Calculated properties

* am-InGaZnO₄, O atom (bonded to 1 In, 1 Ga and 1 Zn at 1.84 to 2.14 Å), defect-free, quenched sample 5: DFT (r2SCAN) (remark: such values missed their lab check; a learned potential made the glass) C_Q (e²qQ/h) of ¹⁷O 3.72 MHz, quadrupolar asymmetry 0.89
* In-Ga-Zn oxide (amorphous, 3:1:2 metal atomic ratio), O atom (bonded to 3 In and 1 Zn; 3.91 Å from the defect) at interstitial H (charge -1; as H on metal; nearest metals Zn at 1.8 Å, In at 1.8 Å, Ga at 2.3 Å, Zn at 2.6 Å and In at 3.5 Å): DFT (r2SCAN) (remark: such values missed their lab check; a learned potential made the glass; usually not the lowest form at this charge) C_Q (e²qQ/h) of ¹⁷O 2.81 MHz, quadrupolar asymmetry 0.64
* In-Ga-Zn oxide (amorphous, 2:2:1 metal atomic ratio), O atom (of a hydroxyl; neighbours In at 2.12 Å (which has 6 O), In at 2.25 Å (4 O), In at 2.43 Å (6 O); H at 0.969 Å; 0.97 Å from the defect) at interstitial H (charge -1; as a hydroxyl; nearest metals Ga at 2.7 Å, In at 2.7 Å, In at 2.8 Å, In at 2.9 Å and In at 3.1 Å): DFT (r2SCAN) (remark: such values missed their lab check; a learned potential made the glass; metals trap two of the electrons, and in HSE06 such forms are almost never as stable as charge +1) C_Q (e²qQ/h) of ¹⁷O -6.16 MHz, quadrupolar asymmetry 0.32
* In-Ga-Zn oxide (amorphous, 2:1:1 metal atomic ratio), O atom (bonded to 2 In and 1 Ga; 2.87 Å from the defect) at an O vacancy (charge +2; the missing O was bonded to 3 In and 1 Zn; nearest metals In at 2.2 Å, In at 2.6 Å, Zn at 2.7 Å, In at 2.7 Å and In at 3.3 Å): LAK on r²SCAN geometries (remark: such values missed their lab check; a learned potential made the glass; includes a lasting rearrangement of the glass) C_Q (e²qQ/h) of ¹⁷O 3.20 MHz
* In-Ga-Zn oxide (amorphous, 4:2:3 metal atomic ratio), O atom (bonded to 2 In and 2 Zn; 2.73 Å from the defect) at interstitial H (charge -1; as H on metal; nearest metals Zn at 1.6 Å, In at 1.9 Å, In at 2.4 Å, In at 3.1 Å and In at 3.2 Å): DFT (r2SCAN) (remark: such values missed their lab check; a learned potential made the glass; usually not the lowest form at this charge; includes a lasting rearrangement of the glass) C_Q (e²qQ/h) of ¹⁷O 2.91 MHz, quadrupolar asymmetry 0.84
* In-Zn-O in the amorphous phase (In:Zn at. ratio 1:3), O atom (bonded to 1 In and 3 Zn; 3.83 Å from the defect) at an O vacancy (charge +2; the missing O was bonded to 1 In and 3 Zn; nearest metals Zn at 2.0 Å, Zn at 2.3 Å, In at 2.6 Å, Zn at 2.7 Å and Zn at 3.3 Å): HSE06 on r²SCAN geometries (remark: such values missed their lab check; a learned potential made the glass) C_Q (e²qQ/h) of ¹⁷O -1.18 MHz